First-principles data

Formula & Space group & Case & Method & Remark & Result \\
\hline
gas-phase NH⁺ formation via e⁻ + HN$_{3}$ → N$_{2}$ + NH⁺ + 2e⁻ & - & parent molecule: hydrazoic acid & ωB97M-V//ωB97X-D3(BJ) & a ground state's spin is unsure & 0 K thermochemical threshold energy 14.06 eV \\
dissociation of an isolated RuOF$_{2}$ molecule into RuOF and F⁻ upon capture of a free electron & - & - & ωB97M-V//ωB97X-D3(BJ) & not checked against measurements; a ground state's spin is unsure & 0 K thermochemical threshold energy 0.80 eV \\
HfO$_{2}$ in the polar orthorhombic phase (space group Pca2_1, No. 29) with uncompensated V_O on 3.12% of O sites & - & stress-free, Hf32O62 cell, single domain, axis 1 the long one and 3 along the polarization as counted from fluorite & r2SCAN+rVV10 & not checked against measurements & piezoelectric coefficient e$_{33}$ -1.65 C/m²; piezoelectric coefficient e$_{31}$ -1.42 C/m²; piezoelectric coefficient e$_{32}$ -1.42 C/m²; piezoelectric coefficient e$_{15}$ -0.19 C/m²; piezoelectric coefficient e$_{24}$ 0.65 C/m² \\
SiI$_{3}$CH$_{3}$* → CH$_{3}$* + SiI$_{3}$* on the Si-terminated TiSi(210) surface (b < c < a) & - & - & harmonic transition-state theory on optB88-vdW//rev-vdW-DF2 & the same calculation in rev-vdW-DF2 missed its lab check on barriers; only an estimate, as no saddle converged; further bonds break past the saddle & log10 of the reactive sticking coefficient at 300 °C 0.0 \\
In-site-doped InGaZnO$_{4}$ (R3m, W/(W + In) = 6.25 at.%, N_W = 7.7×10²⁰ cm⁻³) & - & crystal with Ga and Zn in separate layers, periodic array of neutral dopants, at the undoped r2SCAN lattice, site symmetry 3m, no spin-orbit coupling & DFT-r2SCAN & not checked against measurements; one dopant per cell can't show mixed charge states; dopant states pin the Fermi level, so the carrier count is an estimate & no. of mobile electrons per dopant atom 0.54 \\
AlFI⁻ + F dissociation channel of electron attachment to an isolated AlF$_{2}$I molecule & - & - & B2GP-PLYP-D3(BJ)//ωB97X-D3(BJ) & not checked against measurements & 0 K thermochemical threshold energy 4.17 eV \\
bulk Al$_{2}$O$_{3}$ crystal & R-3c & etch reaction 1/2 Al2O3(s) + 3 HCOOH(g) → Al(HCOO)3(g) + 1.5 H2O(g) & HSE06-D3(BJ)//r2SCAN+rVV10 & only r2SCAN+rVV10 has a lab check's verdict & overall reaction energy per removed atom 0.96 eV \\
an adlayer of C6H6 on Mo(111) & - & 1.55 nm² cell & rev-vdW-DF2 & - & WF at 0.6 per nm² 3.92 eV; average net Bader charge on each adsorbate at 0.6 nm^-2 -1.10 e; WF at 1.3 per nm² 3.67 eV; average net Bader charge on each adsorbate at 1.3 nm^-2 -1.18 e; WF at 1.9 per nm² 3.47 eV; average net Bader charge on each adsorbate at 1.9 nm^-2 -1.24 e \\
3C-SiC & - & $\mathrm{In_{Si}}$ center, charge -1, no free-carrier scattering, 1e20 defects/cm³ & HSE06 (partly with r2SCAN force constants) + T-matrix and Boltzmann transport & the same calculation in r2SCAN missed its lab check on dopants that give free carriers; the defect's scattering is probably a little low; may not be converged in the phonon mesh; from a small supercell, whose images affect the defect strongly & decrease in the lattice contribution to the thermal conductivity at room temperature 60 %; 1/κ$_{defective}$ − 1/κ$_{pristine}$ at room temperature 2.8 m K/kW \\
bare Ru(0001) surface & - & (1,3-cyclohexadiene)(p-cymene)ruthenium adsorbed on a full inhibitor layer of aniline (bound by aniline → C6H6N* + ½ H2; 1.9 per nm²), 1.57 nm² cell, gas at 10 Pa & transition-state theory on r2SCAN+rVV10 & not checked against measurements; with estimated vibrations & log10 of the equilibrium fractional coverage by the intact molecule at 250 °C, ignoring reactions -4.3 \\
the reaction Ta(CH2)* → Ta* + CH2* on Al-terminated Al3Ta(110) & - & - & harmonic transition-state theory on rev-vdW-DF2 & this method missed its lab check on barriers; the saddle has no imaginary mode on a rigid slab & decadic logarithm of the forward rate coefficient in s⁻¹ at 200 °C -5.1; decadic logarithm of the forward rate coefficient in s⁻¹ at 300 °C -2.1; decadic logarithm of the forward rate coefficient in s⁻¹ at 400 °C -0.1; log10 k$_{b}$ (s⁻¹ per site, unit coverages) at 300 °C 4.6 \\
InGaZnO$_{4}$ quenched into the amorphous state at 3 K ps⁻¹ & - & O atom (bonded to 2 In, 1 Ga and 1 Zn; 2.87 Å from the defect) (the lower in coupling of 2 such) at an O vacancy holding one H (charge +1; as H on metal; the missing O was bonded to 2 In and 1 Ga; nearest metals Ga at 1.9 Å, In at 2.0 Å, In at 2.4 Å, Ga at 3.3 Å and Zn at 3.4 Å) & DFT-r2SCAN & such values missed their lab check; a learned potential made the glass; the sign means little, as η is near 1 & electric quadrupole coupling constant C_Q of the O-17 nucleus -2.52 MHz; η$_{Q}$ 0.94 \\
orthorhombic Hf$_{0.5}$Zr$_{0.5}$O$_{2}$ (space group Pbca, antipolar) & - & clamped to the polar phase's (001) plane at -2% biaxial strain, in its own lowest orientation, one quasi-random Hf16Zr16O64 cell & HSE06 on r2SCAN+rVV10 geometries & not checked against measurements & theoretical band gap 5.61 eV \\
amorphous Si$_{3}$N$_{4}$ film surface with NH$_{2}$ and NH site densities of 4.3 and 4.3 nm⁻², respectively & - & reaction N-H* + Hf(MeCp)2Me(OMe) → N-Hf(MeCp)2Me* + MeOH (Hf(MeCp)2Me(OMe) = methoxo(methyl)bis(methylcyclopentadienyl)hafnium), 1.16 nm² cell & HSE06-D3(BJ)//r2SCAN+rVV10 & not checked against measurements; its edge-sharing tetrahedra may be unusually reactive; one patch of a glass that a learned potential made; the slab has a lower form & E(adsorbed products) − E(separated reactants) -0.71 eV; reaction energy including product desorption, relative to the separated reactants -0.44 eV; by-product desorption energy 0.27 eV \\
the gas-phase insertion ZrCl4 + SiCl2 → Zr(SiCl3)Cl3 & - & - & r2SCAN-D4//ωB97X-D3(BJ) & the same calculation in ωB97M-V missed its lab check on transition metals' reaction enthalpies; the bond is only partly broken in the product & ΔH$_{r}$(T = 298 K) -53.9 kJ/mol \\
gaseous ScH & - & name: scandium monohydride & ωB97M-V//ωB97X-D3(BJ) & a ground state's spin is unsure; spin-contaminated & triplet energy relative to the singlet (without ZPE) 0.16 eV \\
clean (10$\bar{1}$0) surface of AlN & - & surface Al atom (bonded to 3 N, and to N of the adsorbate; 0.1 Å below the adsorbate-free surface's top heavy atom) beside intact adsorbed NF3, coverage 1.08 per nm² & r2SCAN+rVV10 & at best metastable, as a reacted form is lower & minimum Al–N bond length 1.77 angstrom; maximum Al–N bond length 1.85 angstrom; d(Al–N_ads) 2.27 angstrom \\
($\bar{1}$11)-oriented monoclinic HfO$_{2}$ after surface hydroxylation (2.3 × 10¹⁴ terminal and 2.3 × 10¹⁴ bridging OH groups/cm²) & - & surface Hf atom (bonded to 6 O; 1.9 Å below the surface's top heavy atom; one of 6 alike) & r2SCAN+rVV10 & - & minimum Hf–O bond length 1.98 angstrom; maximum Hf–O bond length 2.24 angstrom \\
acetylacetone (enol) adsorbed on α-quartz SiO2(0001) with 9.7 geminal silanols per nm² & - & coverage 0.70 per nm², intact & r2SCAN+rVV10 & this method missed its lab check & adsorption energy E$_{ads}$ (negative = exothermic) -0.67 eV \\
vacant O site in amorphous Ga–Zn oxide (Ga:Zn = 1:5) & - & mean over samples & r2SCAN + transition-state theory & a learned potential made the glass; not checked against measurements & E$_{a}$(D) of the defect (q = +2, 100–400 °C) 1.44 eV \\
gas-phase dissociative electron attachment e⁻ + Zr(NHMe)4 → Zr(NHMe)3⁻ + NHMe & - & - & r2SCAN-D4//ωB97X-D3(BJ) & not checked against measurements & 0 K thermochemical threshold energy 3.63 eV \\
H$_{3}$PO$_{4}$ pathway for Si–N cleavage of the SiO_xN_y model cluster Si(OSiH$_{3}$)(NH$_{2}$)$_{2}$-NHSiH$_{3}$ in water & - & 3 further explicit waters, etchant at 1 mol/L, associative path & PBE0-D3(BJ)/SMD//B3LYP-D4 & this method missed its lab check & complexation free energy at 25 °C (reactant complex minus separated reactants) -6.2 kJ/mol; Gibbs energy of activation Δ‡G for TS1 measured from the isolated reactants (formation of the Si-O bond, 25 °C) 6.3 kJ/mol; Gibbs free energy of the first intermediate (adduct) relative to the separated reactants at 25 °C -29.4 kJ/mol; ΔG(separated reactants → TS2) at 25 °C (H transfer) -32.3 kJ/mol; Gibbs free energy of the second intermediate (adduct) relative to the separated reactants at 25 °C -57.2 kJ/mol; G$_{rel}$ of the 3rd TS (Si-O bond-forming step, T = 25 °C, zero at separated reactants) -33.8 kJ/mol \\
gas-phase dissociative ionization e⁻ + nOctSH → CH3CH2CH2CH2CH2CH2CH2⁺ (rearranged) + CH2SH + 2 e⁻ & - & parent molecule: 1-octanethiol & B2GP-PLYP-D3(BJ)//ωB97X-D3(BJ) & not checked against measurements & 0 K thermochemical threshold energy 10.25 eV \\
Ni-doped polar orthorhombic ZrO$_{2}$ (Pca2₁) with Ni on 9.38% of cation sites and charge-compensating vacancies on 4.69% of O sites & - & stress-free, one quasi-random Zr29Ni3O61 cell, uniform polarization reversal through the tetragonal structure & DFT-r2SCAN & not checked against measurements & reaction energy of polarization switching, E$_{final}$ − E$_{initial}$, without dopant rearrangement 12.8 meV per formula unit; half the switched polarization along c 38.6 μC/cm² \\